Within r²SCAN, monoclinic ordered Sn$_{0.625}$Ge$_{0.375}$ [Cm] (ordered Cm structure with 62% unlike-atom pairs) is found to have a formation energy from the elements of 0.06 eV/atom.